{"compound": "film of a-Ho0.7Si0.3O1.65 on GaN", "method": "r²SCAN", "remark": "a learned potential made the glass", "volumetric mass density of the gate dielectric [g/cm³]": 6.822, "optical permittivity of the dielectric": 3.325}